{"formula": "gas-phase dissociative electron attachment e⁻ + BMeCl2 → BMeCl⁻ + Cl", "xc": "B2GP-PLYP-D3(BJ)//ωB97X-D3(BJ)", "remark": "not checked against measurements", "thermodynamic energy threshold E_thr at 0 K [eV]": 4.63}
{"formula": "fcc Cu(111)/O (45.2 atoms/nm²)/fcc Cu(111) interface", "case": "layers listed bottom to top, parallel close-packed rows, the two electrodes aligned", "xc": "DFT-r2SCAN", "remark": "an idealized interface; a lower structure may exist", "net charge per unit area of the O from Bader analysis [e/nm²]": -50.8}
{"formula": "gaseous HfFCl⁺", "case": "doublet, cation of: chlorofluorohafnium", "xc": "ωB97X-D3(BJ)", "vibrational wavenumber in the harmonic approximation (mode 1 out of 3, lowest first) [cm-1]": 143, "vibrational wavenumber in the harmonic approximation (mode 2 out of 3, lowest first) [cm-1]": 459, "vibrational wavenumber in the harmonic approximation (mode 3 out of 3, lowest first) [cm-1]": 738}
{"formula": "bare Rh(111)", "case": "surface Rh atom (bonded to 9 Rh, and to I of the adsorbate; level with the adsorbate-free surface's top heavy atom; one of 9 alike) beside reacted SiI4 (split into ISi (on Rh) and 3 × I (on Rh)), coverage 1.01 per nm²", "xc": "r2SCAN ΔSCF on r2SCAN+rVV10 geometries", "remark": "its lab check passed, but had no case like this; other products may be lower", "binding energy Eb of the rhodium 3d5/2 level with respect to the Fermi energy after calibration to one experimental line [eV]": 306.89, "Rh 3d5/2 core-level shift with respect to the substrate line [eV]": -0.33, "Rh 3d5/2 core-level shift excluding final-state screening, relative to the same line of the substrate [eV]": -0.40, "ΔBE_final(Rh 3d5/2) vs. substrate peak [eV]": 0.07}
{"formula": "ZrO2 (polar orthorhombic, Pca2_1) co-doped with Gd on 3.12% and Sc on 3.12% of cation sites, with charge-compensating vacancies on 1.56% of the O sublattice", "case": "zero stress, single Zr30GdScO63 SQS, single domain, axis 1 ∥ long axis, axis 3 ∥ P (fluorite reference)", "xc": "DFT-r2SCAN", "remark": "not checked against measurements", "e33 [C/m²]": -1.30, "e31 [C/m²]": -1.61, "e32 [C/m²]": -1.65, "e15 [C/m²]": -0.25, "e24 [C/m²]": 0.74}
{"formula": "bare Mo(110)", "case": "C atom (bonded to 3 H and N; one of 2 alike) of intact adsorbed 1,3-dimethylimidazol-2-ylidene, coverage 0.89 per nm²", "xc": "r2SCAN ΔSCF on r2SCAN+rVV10 geometries", "remark": "its lab check passed, but had no case like this", "binding energy Eb of the carbon 1s level with respect to the Fermi energy after calibration to one experimental line [eV]": 286.10}
{"formula": "Sb(OH) → Sb + OH (gas phase)", "xc": "ωB97M-V//ωB97X-D3(BJ)", "remark": "not checked against measurements", "bond dissociation energy (BDE) at 0 K [eV]": 3.06}
{"formula": "TiN", "sg": "Fm-3m", "case": "Ni on Ti's site, rich limits set by the pure elements or spontaneous vacancies, ignoring other compounds", "xc": "RPBE on r2SCAN geometries", "remark": "not checked against measurements; may not be converged with the cell's size", "Ni impurity formation energy in the Ti-rich limit, referenced to bulk Ni [eV]": 3.42, "Ni impurity formation energy in the N-rich limit, referenced to bulk Ni [eV]": 1.66}